At the HSE06 on r2SCAN geometries level, Se-substituted InGaZnO₄ (R3m, 11.1% of the Ga sublattice, 1.4×10²¹ cm⁻³) (periodically doped crystal, Ga and Zn segregated by layer, neutral dopants in a C_s configuration, cell held at the pristine r2SCAN size and shape, no spin-orbit interaction) (remark: not checked against measurements; another form is close in energy, and other methods may prefer it) shows a computed mean energy of the majority-spin Se p level in the gap above the valence band edge of 1.13 eV, a computed bottom of the majority-spin selenium p level in the gap above the valence band edge of 1.12 eV, a computed highest energy of the majority-spin Se p-like gap state above the top of the valence band of 1.14 eV, an occupancy of the majority-spin Se p level in the band gap of 100 % and a Se weight of the majority-spin Se p gap level of 44 %. According to DFT-PBEsol, the band of the C-H stretch of CH3 bonded to N (the 2nd highest in wavenumber of 3 such; one mode per cell) at the reacting site after the step SiMe3(NMe2) → SiMe3* + NMe2* on hexagonal-phase La₂O₃(0001), bare (simulation cell of 1.2 nm²) (remark: not checked against measurements; the product may have lower forms) has an I_IR per cell (E ⊥ surface) of 0.1 km/mol. At the DFT (r2SCAN) level, B substituting for Si at the coincidence interface of tetragonal MoSi2(110) with Ru(0001) (most stable site, one solute atom per 1.24 nm², matched at 7:19 surface cells, rotated by 4.2°, Ru strained by 1.6% and 1.3%) (remark: an idealized interface, with no sites tried inside the Ru) shows a distance between the boron solute and its closest ruthenium neighbor of 2.07 Å, a distance between the boron solute and its closest silicon neighbor of 2.28 Å, a distance between the boron solute and its closest molybdenum neighbor of 2.28 Å, a Bader charge on the B solute atom of -0.49 e and an atomic volume of the B solute (Voronoi) of 11.3 Å3. At the rev-vdW-DF2 level, cyclo[CH(CH₃)CH₂CH₂CH₂CH₂](ads) → cyclo[C(CH₃)CH₂CH₂CH₂CH₂](ads) + H(ads) on Al-terminated ZrAl₃(110) (D0_23 structure) (remark: not checked against measurements) shows an energy change of the surface reaction, each species adsorbed on its own of 0.23 eV.